At the HSE06 on r²SCAN geometries level, an H atom (of a hydroxyl; nearest O at 0.972 and 2.28 Å; its O has Ga at 1.87 Å (which has 4 O), Ga at 2.06 Å (5 O)) at interstitial H (charge +1; as a hydroxyl; nearest metals Ga at 2.4 Å, Ga at 2.4 Å, Ga at 2.9 Å, Ga at 3.1 Å and Ga at 3.7 Å) in non-crystalline Ga-Zn oxide of metal composition Ga:Zn = 1:1 (remark: such values missed their lab check, which had only other elements; a learned potential made the glass) shows a quadrupole coupling C_Q of ²H of 0.279 MHz and a field-gradient asymmetry η of 0.10.

At the r²SCAN level, an H atom (of a hydroxyl; nearest O at 0.988 and 1.95 Å; its O has Zn at 2.03 Å (which has 4 O), Zn at 2.07 Å (4 O), In at 2.27 Å (6 O)) at interstitial H (charge +1; as a hydroxyl; nearest metals Zn at 2.2 Å, Zn at 2.5 Å, Zn at 2.5 Å, In at 2.7 Å and Zn at 3.1 Å) in In-Ga-Zn oxide (amorphous, 1:1:2 metal atomic ratio) (remark: such values missed their lab check, which had only other elements; a learned potential made the glass) shows a quadrupole coupling C_Q of ²H of 0.231 MHz and a field-gradient asymmetry η of 0.03.

According to r²SCAN, an H atom (neighbours Zn at 1.70 Å (which has 3 O), Zn at 1.99 Å (3 O), In at 2.07 Å (5 O); nearest O at 2.62 and 2.73 Å) at an O vacancy holding one H (charge +1; as H on metal; the missing O was bonded to 1 In and 3 Zn; nearest metals Zn at 1.8 Å, Zn at 2.0 Å, In at 2.2 Å, Zn at 2.6 Å and Ga at 3.3 Å) in amorphous InGaZnO4 (remark: such values missed their lab check, which had only other elements; a learned potential made the glass) has a quadrupole coupling C_Q of ²H of -0.036 MHz and a field-gradient asymmetry η of 0.64.

At the LAK on r²SCAN geometries level, an H atom (neighbours In at 1.78 Å (which has 4 O), In at 2.28 Å (5 O); nearest O at 2.47 and 2.51 Å) at interstitial H (charge -1; as H on metal; nearest metals In at 1.8 Å, In at 2.3 Å, Zn at 2.4 Å, Zn at 3.0 Å and Zn at 3.1 Å) in In-Ga-Zn oxide (amorphous, 2:1:1 metal atomic ratio) (remark: such values missed their lab check, which had only other elements; a learned potential made the glass; usually not the lowest form at this charge) shows a quadrupole coupling C_Q of ²H of 0.067 MHz and a field-gradient asymmetry η of 0.06.

At the LAK on r²SCAN geometries level, an H atom (of a hydroxyl; nearest O at 0.989 and 1.61 Å; its O has In at 2.11 Å (which has 5 O), In at 2.12 Å (6 O)) at interstitial H (charge -1; as a hydroxyl; nearest metals Ga at 2.6 Å, In at 2.6 Å, In at 2.6 Å, In at 2.7 Å and In at 3.2 Å) in non-crystalline In-Ga oxide of metal composition In:Ga = 1:1 (remark: such values missed their lab check, which had only other elements; a learned potential made the glass; it may ionize in a larger cell; metals trap two of the electrons, and in HSE06 such forms are almost never as stable as charge +1) shows a quadrupole coupling C_Q of ²H of 0.211 MHz and a field-gradient asymmetry η of 0.06.

At the LAK on r²SCAN geometries level, an H atom (of a hydroxyl; nearest O at 0.992 and 1.85 Å; its O has Zn at 1.97 Å (which has 4 O), In at 2.28 Å (6 O), In at 2.45 Å (6 O)) at interstitial H (charge -1; as a hydroxyl; nearest metals In at 2.6 Å, Zn at 2.6 Å, In at 2.7 Å, In at 2.8 Å and Zn at 2.9 Å) in amorphous In-Ga-Zn oxide (In:Ga:Zn = 10:1:1) (remark: such values missed their lab check, which had only other elements; a learned potential made the glass; it may ionize in a larger cell; metals trap two of the electrons, and in HSE06 such forms are almost never as stable as charge +1) shows a quadrupole coupling C_Q of ²H of 0.214 MHz and a field-gradient asymmetry η of 0.03.

According to r²SCAN, an H atom (of a hydroxyl; nearest O at 0.995 and 1.77 Å; its O has Ga at 1.89 Å (which has 5 O), Zn at 1.93 Å (4 O)) at interstitial H (charge +1; as a hydroxyl; nearest metals Ga at 2.3 Å, Zn at 2.4 Å, Ga at 2.8 Å, In at 3.1 Å and Zn at 3.2 Å) in In-Ga-Zn oxide (amorphous, 4:2:3 metal atomic ratio) (remark: such values missed their lab check, which had only other elements; a learned potential made the glass) has a quadrupole coupling C_Q of ²H of 0.208 MHz and a field-gradient asymmetry η of 0.06.

According to HSE06 on r²SCAN geometries, an H atom (of a hydroxyl; nearest O at 1.015 and 1.57 Å; its O has Zn at 2.05 Å (which has 4 O), In at 2.16 Å (6 O), In at 2.16 Å (6 O)) at interstitial H (charge +1; as a hydroxyl; nearest metals Zn at 2.2 Å, Zn at 2.3 Å, In at 2.7 Å, In at 2.7 Å and In at 2.8 Å) in In-Ga-Zn oxide (amorphous, 4:1:1 metal atomic ratio) (remark: such values missed their lab check, which had only other elements; a learned potential made the glass; includes a lasting rearrangement of the glass) has a quadrupole coupling C_Q of ²H of 0.161 MHz and a field-gradient asymmetry η of 0.05.